First-principles data

LC-ωPBE-D3(BJ)/SMD//B3LYP-D4 gives HF2⁻-induced Si–N bond scission at the SiF2-NH unit of the silicon nitride model ring SiF2NH(SiH2NH)3 in water (3 added explicit waters, c(etchant) = 1 mol/L, along the associative path) (remark: this method missed its lab check) a relative Gibbs energy of the third transition state (Si-O bond formation, 25 °C, separated reactants = 0) of 29.7 kJ mol⁻¹, a ΔG of adduct intermediate IM4 with respect to the separate reactants at 25 °C of 9.8 kJ mol⁻¹, a free energy of the fourth transition state (Si–N bond breaking with hydrogen transfer) with respect to the isolated reactants at 25 °C of 25.5 kJ mol⁻¹ and a Gibbs energy ΔG of the post-reactive complex relative to the reactants at infinite separation (25 °C) of -55.8 kJ mol⁻¹.
GGA-PBEsol gives the band of the Si-O stretch of O bonded to Mo and Si (mixed with the Mo-O stretch of O bonded to Mo and Si; one mode per cell) at the reacting site after the step O-MoCl3(OH)* + H2O → O-MoCl2(OH)2* + HCl (earlier: MoCl5 binds at O-H and loses Cl as HCl, then H2O replaces the grafted group's Cl with OH, releasing HCl) on low-cristobalite SiO2(101) (single-silanol coverage: 4.9 nm⁻²) (supercell cross-section 1.6 nm²) (remark: such values missed their lab check in r2SCAN+rVV10; the product may have lower forms) an ω_harm of 972 1/cm.
r²SCAN on r²SCAN+rVV10 geometries gives the reaction Hf-O + CH3OH → Hf-OCH3 + H-O of one molecule with one Hf-O bond in HfSiO4 with an amorphous structure (scissile bond 2 Å, one site picked for a low-lying TS, Hf reaction center bound to 6 O, departing O bound to 1 Si and 1 Hf at 164° from the scissile bond) (remark: not checked against measurements; a learned potential made the glass; other bonds change too; the search is unsure in glasses with a metal) a pre-reaction complex (PRC) formation energy from the free gas molecule and the empty glass host of -0.58 eV.
HSE06 on r²SCAN geometries gives Cd on Ga's site at the threading edge (a-type) dislocation in GaN (space group P63mc) (Burgers vector 1/3⟨11-20⟩, line along [0001], glide plane (1-100), core structure: 5/7 ring, one defect per 10.4 Å of line) (remark: the same calculation in r2SCAN missed its lab check in Si) a binding energy to the dislocation, positive if they attract, Fermi level 51% of the way up the gap, charge 0 at the core and -1 in the bulk of 1.57 eV, an Eb to the dislocation (q = 0, Eb > 0 attractive) of 2.80 eV and an Eb to the dislocation (q = -1, Eb > 0 attractive) of 1.40 eV.
r²SCAN on HSE06 geometries gives cobalt on the aluminum site in α-alumina (space group #167) (charge -1, spin 3/2, about C3 symmetry, nucleus: Al with 6 O at 1.83 to 2.02 Å, 2.78 Å from the atom with the most spin, mean of 3 alike) a ²⁷Al quadrupolar coupling constant of 1.76 MHz and a spin-up minus spin-down electron count in the atom's Voronoi cell of -0.001 electrons.
RPBE//rev-vdW-DF2 gives the dissociation of adsorbed CH3NH to adsorbed CH3 and NH on Si-terminated HfSi(210) (lattice constants b < c < a) an activation energy from the adsorbed reactant of 1.49 eV.
r²SCAN predicts that an O atom (bonded to 2 Ga and 1 Zn; 3.10 Å from the defect) at interstitial H (charge -1; as H on metal; nearest metals Ga at 1.6 Å, Zn at 2.2 Å, Zn at 2.8 Å, Ga at 2.9 Å and Ga at 3.0 Å) in amorphous Ga-Zn mixed oxide with a molar Ga-to-Zn ratio of 5:1 (remark: such values missed their lab check; a learned potential made the glass; usually not the lowest form at this charge) has an electric quadrupole coupling constant C_Q of the O-17 nucleus of 5.82 MHz and an EFG asymmetry parameter η of 0.50.
r²SCAN+rVV10 with HSE06 band edges gives tantalum at an interstitial site in cubic Mg3CdTe4 (space group #215) (atomically ordered alloy) (remark: a lower state may be missing; such peaks were too low in GaN) a PL peak position for radiative hole capture by the +1 charge state of 1.39 eV.
r²SCAN+rVV10 gives a free-standing (110) film of 12 cation layers cut from tetragonal (P42/nmc) Hf0.5Zr0.5O2 (indexed on a 3.6 × 3.6 × 5.2 Å cell, Hf and Zr in alternate planes, bare) (remark: not checked against measurements; it may have no barrier to the lower form; only metastable) a mean surface M–(μ_2-O) bond distance of 2.03 Å, an average q_Bader of surface O bound to 2 cations of -1.27 e, a mean surface M–(μ_3-O) bond distance of 2.07 Å, an average q_Bader of surface O bound to 3 cations of -1.30 e, a mean surface M–(μ_4-O) bond distance of 2.24 Å and an average q_Bader of surface O bound to 4 cations of -1.36 e.
B3LYP-D4/C-PCM with 12 explicit outer waters predicts that [Cr(HSO4)(H2O)5]²⁺ dissolved in water (octahedral, quartet, ligand bound by 1 sulfuryl O, protonated at sulfuryl O; ligand, in any protonation state: sulfate) has an average Cr–O(sulphuryl) bond distance of 1.990 Å, an average Cr–OH₂ bond length of 1.995 Å, a nHB donated to outer-shell waters of 10 and a no. of H-bonds accepted from outer H₂O of 2.
HSE06 on r²SCAN geometries gives a Ga atom (bonded to 4 O; 3.68 Å from the defect) at an O vacancy (charge +2; the missing O was bonded to 2 In and 1 Ga; nearest metals Ga at 2.1 Å, In at 2.2 Å, In at 2.4 Å, Ga at 2.9 Å and Ga at 3.4 Å) in amorphous In-Ga oxide (In:Ga = 1:2) (remark: such values missed their lab check; a learned potential made the glass) a gallium-71 quadrupolar coupling C_Q of 12.4 MHz.
optB88-vdW//rev-vdW-DF2 gives the reaction cod* → cyclo[CH2CH2CHCHCH2CHCHCH]* + H* on Al/Cu-terminated η2-CuAl(001) (axes b < c < a) (cod: 1,5-cyclooctadiene) (remark: not checked against measurements) a reaction energy E_rxn, non-interacting separate adsorbates of 0.18 eV.
LAK on r²SCAN geometries predicts that an O atom (bonded to 3 Ga; 3.18 Å from the defect) at interstitial H (charge -1; as a hydroxyl; nearest metals Ga at 2.5 Å, Ga at 2.5 Å, Ga at 2.7 Å, Ga at 3.2 Å and Ga at 3.2 Å) in glassy Ga2O3 (remark: such values missed their lab check; a learned potential made the glass; metals trap two of the electrons) has an electric quadrupole coupling constant C_Q of the O-17 nucleus of 4.50 MHz.
r²SCAN predicts that a pair made of lanthanum on the hafnium site and magnesium on the hafnium site in polar orthorhombic hafnium oxide (space group #29) (most stable geometry for each charge state) (remark: the pair may not be bound; not checked against measurements) has a lowest principal value of the defect elastic dipole, q = -3, Fermi energy at the valence-band maximum (expansion positive) of 13.5 eV, a median eigenvalue of Pij for q = -3 and EF = Ev (positive = lattice expansion) of 24.6 eV and a maximum eigenvalue of the elastic dipole tensor Pij for q = -3 and EF = E_VBM (positive = expansive) of 31.3 eV.
ωB97M-V//r²SCAN+rVV10 gives the reaction LaCl3(CO)* + CO(g) → LaCl3(CO)2* at a top La atom (originally bonded to 6 O) on bare hexagonal La2O3(0001) (1.20 nm² cell) (remark: not checked against measurements; a state may be metastable; the last uptake includes an O atom's return to its site) a ligand uptake energy (negative = exothermic) of 0.07 eV.
r²SCAN gives Mn replacing Ru at the coincidence heterointerface of RuAl(110) and the Ta-terminated (0001) face of WC-prototype TaN (1 solute per 1.51 nm², 6:10 surface unit cell match, twist angle 24.7°, TaN strain 1.6% and -0.5%) (remark: not checked against measurements; an idealized interface, with no sites tried inside the TaN; the host has moments that may be an artifact; the conductor would break within itself first) a free-surface segregation energy (substitutional, bulk RuAl reference, solute on the RuAl fracture face, negative = binding) of -0.54 eV.